Calculated properties

compound; space group; case; functional; remark; result
tetragonal SrTiO3; -; substitutional aluminum impurity at the titanium site, net magnetization 1 μB (q = 0), 0 μB (q = -1); HSE06; "one charge is never the lowest (negative U); depends on the cell's size; may include a distortion of the host itself; from an extrapolated curve; such values missed their lab check"; "relaxation energy (charge 0, from the geometry of charge -1) 0.94 eV; Huang Rhys factor (charge 0, from the geometry of charge -1) 24"
ferroelectric Pca2_1 Hf0.5Zr0.5O2(001) film sandwiched between O-terminated RuO2(100) electrodes under short-circuit conditions; -; 8 cation planes thick, ordered alloy, rutile RuO2 strained to fit the film, abrupt single-domain model, polarization counted from cubic fluorite, with 1/2 O removed and 1/2 F added for each outermost cation at its top interface, polarized away from the top interface; HSE06 band edges on the r2SCAN+rVV10 line-up; "this method missed its lab check; sensitive to spin"; "electron barrier (interface that the polarization points away from) 3.60 eV; electron barrier (interface that the polarization points toward) 2.43 eV; hole barrier (interface that the polarization points away from) 2.15 eV; hole barrier (interface that the polarization points toward) 3.32 eV"
rearranged OH-terminated amorphous Al2O3 with 1.8 OH/nm² replaced by Br; -; surface unit cell of 1.11 nm²; r2SCAN+rVV10; "a rebuilt layer, which a real surface needn't reach; one patch of a glass that a learned potential made"; shift of the vacuum level from the unmodified surface (against the potential deep in the slab) 1.44 eV
water-induced Si–Ge bond scission in aqueous SiH2(GeH3)-GeH3 (a molecular model of SiGe); -; associative mechanism, in pure water, 6 extra water molecules treated explicitly; ωB97M-V/SMD//B3LYP-D4; this method missed its lab check; electronic energy of the product complex relative to the separated reactants -66.9 kJ/mol
the reaction COH* → OH* + C* on Si-terminated HfSi(210) (axes b < c < a); -; -; rev-vdW-DF2; this method missed its lab check; activation barrier from the adsorbed reactant 0.65 eV
the reaction Zr(MeCp)2(CH3)* → Zr(MeCp)2* + CH3* on Si-terminated ZrSi2(021) (axes c < a < b); -; -; rev-vdW-DF2; this method puts whole depositions too far uphill; reaction energy (each species adsorbed separately) -1.17 eV
diffusion of the interstitial H along the Σ5 (001) twist grain boundary in diamond-cubic Si; -; net charge -1 e; PBEsol; "not checked against measurements; no finite-size charge correction; a filled level lies in the conduction band, so the defect's own charge may not be the cell's"; "migration barrier (along [-130]) 1.08 eV; migration barrier in the easiest direction minus the bulk's 0.37 eV"
amorphous In-Ga-Zn oxide (In:Ga:Zn = 4:1:1); -; "In atom (neighbours O at 2.10, 2.11, 2.15 and 2.19 Å; nearest metal In at 3.26 Å; 2.07 Å from the defect) with the most spin in its sphere at an O vacancy with one H 2.9 Å away (charge 0; as H on metal; the missing O was bonded to 3 In and 1 Zn; the metals nearest to the vacant site are In at 2.1 Å, In at 2.2 Å, Zn at 2.3 Å, In at 2.3 Å and In at 3.6 Å)"; r²SCAN; "a learned potential made the glass; it may ionize in a larger cell; this form is never the stable one in HSE06"; "net s spin on the atom (in its PAW sphere) 0.088 electrons; net p spin on the atom (in its PAW sphere) 0.044 electrons; net d spin on the atom (in its PAW sphere) 0.006 electrons"
α-quartz SiO2(0001), geminal silanol density 9.7 nm⁻²; -; "band of the Si-O stretch of OH bonded to Si (the lower in wavenumber of 2 such; one mode per cell), 1.4 nm² supercell"; r2SCAN+rVV10; "such values missed their lab check in r2SCAN+rVV10; less sure, as it couples to atoms that were held"; "harmonic wavenumber 905 cm-1; harmonic wavenumber with D in place of H 901 cm-1"
Si_Mo at the (114)[1-10] symmetric tilt grain boundary in C11b MoSi2; -; 0.81 nm² per antisite atom; r²SCAN; "not checked against measurements; the host has moments that may be an artifact; the fracture surfaces are metastable"; free-surface segregation energy from a substitutional site in bulk MoSi2 (negative if bound) (antisite atom left where the cleavage finds it) -5.85 eV
ZrSiO4; I41/amd; P on Si's site, charge -2, spin 1/2, about C1 symmetry, nucleus: O with 1 P at 1.83 Å and 2 Zr at 2.04 to 2.09 Å, 1.83 Å from the atom with the most spin; HSE06; "this charge is never the stable one; the sign means little, as η is near 1"; "quadrupole coupling eQVzz/h of ¹⁷O -2.88 MHz; field-gradient asymmetry η 0.92"
the reaction SiN(CH3)2* + H* → HN(CH3)2* + Si* on Si/Ti-terminated Ti5Si3(0001); -; -; harmonic transition-state theory on optB88-vdW//rev-vdW-DF2; "the same calculation in rev-vdW-DF2 missed its lab check on barriers; the program warned about an electronic state; the saddle is only one stage's, and another may be higher; a much lower path may exist; DFT didn't follow the whole path"; "log10 of the forward rate constant in s⁻¹ (200 °C, per site at unit coverages) -12.0; log10 of the forward rate constant in s⁻¹ (300 °C, per site at unit coverages) -7.6; log10 of the forward rate constant in s⁻¹ (400 °C, per site at unit coverages) -4.4; log10 of the backward rate constant in s⁻¹ (300 °C, per site at unit coverages) 4.4"
bare Ta(110) slab; -; "C atom (in C8H13Pt; bonded to 3 H and Pt, and to 2 Ta of the surface) of reacted Pt(MeCp)Me3 (split into C8H13Pt (on Ta) and CH3 (on Ta)), surface coverage 0.81 nm⁻²"; r2SCAN+rVV10; other products may be lower; "shortest bond length C-H 1.10 Å; longest bond length C-H 1.19 Å; bond length C-Pt 2.16 Å; shortest bond length C-Ta (to the surface) 2.46 Å; longest bond length C-Ta (to the surface) 2.68 Å; height above the adsorbate-free surface's top heavy atom 2.1 Å"
crystalline BAs (F-43m) containing 6.25 C_As impurities per hundred As sites (2.3×10²¹ cm⁻³); -; periodic dopants in charge state q = 0, undoped lattice parameters from r2SCAN; r²SCAN; not checked against measurements; change from spin-orbit coupling in the Fermi level's depth in the band (undoped host with as many holes in rigid bands) 0.065 eV
amorphous In-Ga oxide (In:Ga = 2:1); -; "In atom (bonded to 6 O; 2.22 Å from the defect) at an O vacancy (charge +2; the missing O was bonded to 4 In; nearest metals In at 2.2 Å, In at 2.3 Å, In at 2.3 Å, In at 2.5 Å and In at 3.6 Å)"; LAK on r2SCAN geometries; "such values missed their lab check, which had only other elements; a learned potential made the glass"; quadrupole coupling C_Q of ¹¹⁵In 211 MHz
In-Ga-Zn oxide (amorphous, 1:1:2 metal atomic ratio); -; "O atom (bonded to 2 In and 1 Ga; 2.69 Å from the defect) at an O vacancy holding one H (charge +1; as H on metal; the missing O was bonded to 2 In and 2 Zn; nearest metals Zn at 1.7 Å, In at 2.2 Å, In at 2.5 Å, Zn at 2.7 Å and Ga at 3.2 Å)"; r²SCAN; "not checked against measurements; a learned potential made the glass; without the cell's charged background, about 0.2 eV higher per unit of positive charge; with the core hole its sign may differ"; "initial-state O 1s binding-energy shift (relative to its element's mean in the defect-free film) 0.07 eV; initial-state O 1s binding-energy shift (relative to the same atom without the defect) 0.28 eV"
thermal ALD cycle W(CH3)6 / purge / N2O / purge for W on W(110); -; doses: 10 Pa for 2 s then 100 Pa for 10 s, with 5 s purges; a mean-field microkinetic model on optB88-vdW//rev-vdW-DF2 (worse than guessing on published processes); "this model missed its lab check; the model has no sink for the precursor's carbon, so any that stays limits growth; saturation is unsure, as dense layers rebuild the surface; self-limited growth, with solid W17O47 favoured"; "net W growth per cycle (100 °C) 2.2 atoms/nm²; net W growth per cycle (200 °C) 2.4 atoms/nm²"
orthorhombic Ni2Si; Pnma; substitutional sodium impurity at the silicon site; RPBE on r2SCAN geometries; not checked against measurements; solution energy (against bulk Na and bulk Si) 2.94 eV
a regular Hf atom (as a self-trapping site) near the interface of HfO2/SiO2 on Si(001) (model 2); -; 5.0 Å into the amorphous HfO2 from interface 2, the first interface of SiO2 with HfO2, at a site bonded to 6 O; HISS; "one site in one model; shallow levels aren't counted"; stable charge across the gap of Si 0.00 e
ligand-exchange pathway from NbH2Cl3 + SiH4 to NbH3Cl2 + SiH3Cl in the gas phase; -; -; transition-state theory with Eckart tunneling on r2SCAN-D4//ωB97X-D3(BJ); "not checked against measurements; a lower saddle may exist"; "log10 of the rate constant in cm³ molecule⁻¹ s⁻¹ (100 °C, high-pressure limit) -24.8; log10 of the rate constant in cm³ molecule⁻¹ s⁻¹ (200 °C, high-pressure limit) -22.5; log10 of the rate constant in cm³ molecule⁻¹ s⁻¹ (300 °C, high-pressure limit) -21.0; log10 of the rate constant in cm³ molecule⁻¹ s⁻¹ (400 °C, high-pressure limit) -19.9"
tetragonal MgZnSe2; P-4m2; interstitial chromium atom, atomically ordered alloy; r2SCAN+rVV10; -; "distance from the Cr atom to its nearest neighbour, Se (charge +3) 2.66 Å; distance from the Cr atom to its nearest neighbour, Se (charge +2) 2.66 Å; distance from the Cr atom to its nearest neighbour, Zn (charge 0) 2.43 Å"
Mg3CdTe4; P-43m; Ir on Mg's site, an ordered alloy; DD-RSH-CAM; -; "zero phonon line (hole capture at charge -1) 2.35 eV; relaxation energy (hole capture at charge -1) 0.36 eV; mean phonon energy (hole capture at charge -1) 17 meV; lower bound on the Huang Rhys factor (hole capture at charge -1) 21.1; classical barrier to nonradiative capture (hole capture at charge -1) 2.81 eV; emission peak if radiative (hole capture at charge -1) 2.00 eV"
AlH(CH3)2 adsorbed on Al-terminated θ-CuAl2(001) precovered with 1.1 iPr-amd per nm²; -; 1.83 nm² cell, iPr-amd: N,N'-diisopropylacetamidinate; RPBE//rev-vdW-DF2; "the same calculation in rev-vdW-DF2 missed its lab check on clean surfaces; the clean surface's cell may differ in width"; change in adsorption energy from the clean surface (positive if weaker) 0.43 eV
wurtzite AlN; P63mc; C on N's site next to Ge on Al's site, charge -1, spin 1/2, about Cs symmetry, nucleus: Ge with 1 C at 1.91 Å and 3 N at 2.02 to 2.05 Å, part of the defect and with the most spin; r2SCAN on HSE06 geometries; "this charge is never the stable one; the isotropic part lacks core polarization"; "isotropic ⁷³Ge hyperfine coupling a -495 MHz; axial ⁷³Ge hyperfine coupling b (A∥ = a + 2b) -10.2 MHz"